| Formula | Space group | Functional | Result |
|---|---|---|---|
| Mn4CrS8 | R-3m | HSE06 hybrid DFT | computed band gap in one spin channel 1.89 eV |
| AgMnIrCl<sub>6</sub> | No. 163 | r²SCAN+U | magnetic moment per atom 0.00 μ_B/atom |
| CaAg2HfF8 | Pmmm | r²SCAN+SOC | valence-band spin-splitting energy 0.00 meV; valence-band spin-splitting constant 0.00 eV Å; energy separation of the spin-split conduction bands 0.00 meV; spin-splitting strength α in the conduction band 0.00 eV Å |
| AgCrTe<sub>2</sub> | No. 160 | r²SCAN+rVV10 | bulk elastic modulus 59 GPa |
| RbNaIn4 | P6/mmm | r2SCAN meta-GGA | computed energy band gap 0.00 eV |
| W<sub>2</sub>RhB<sub>2</sub> | No. 127 | r2SCAN meta-GGA | average volume of tungsten atoms by Bader partitioning 12.8 Å3; average volume of rhodium atoms by Bader partitioning 14.1 Å3; average volume of boron atoms by Bader partitioning 8.0 Å3 |
| Ti<sub>2</sub>MoC<sub>3</sub> | No. 62 | r2SCAN meta-GGA | avg. Bader charge (Ti) 1.77 e; avg. Bader charge (Mo) 1.58 e; avg. Bader charge (C) -1.71 e |
| LaAuInGa | No. 216 | r2SCAN meta-GGA | plasma frequency ω<sub>p</sub> 5.11 eV; Fermi velocity v<sub>F</sub> (rms) 7.20 ×10⁵ m/s; figure of merit ρ<sub>0λ</sub> 14.8 ×10⁻¹⁶ Ω m² |
| Rb<sub>2</sub>Y<sub>2</sub>PaS<sub>6</sub> | No. 12 | r²SCAN+rVV10 | formation energy -2.10 eV per atom |
| Cs<sub>4</sub>CeAc<sub>3</sub>Se<sub>8</sub> | No. 166 | r²SCAN+rVV10 | magnetic polarization J 0.019 T |
| LaHfNi<sub>10</sub> | No. 47 | r2SCAN meta-GGA | worst-axis resistivity scaling figure of merit ρ<sub>0</sub> × λ 20.6 ×10⁻¹⁶ Ω m²; spin polarization of the current 11 % |
| AgTeSe2 | I4mm | r2SCAN meta-GGA | Fermi-level DOS projected onto Ag 4d orbitals (per eV per Ag atom) 0.10; Fermi-level DOS projected onto Te 5s orbitals (per eV per Te atom) 0.013; Fermi-level DOS projected onto Te 5p orbitals (per eV per Te atom) 0.39; Fermi-level DOS projected onto Se 4p orbitals (per eV per Se atom) 0.32 |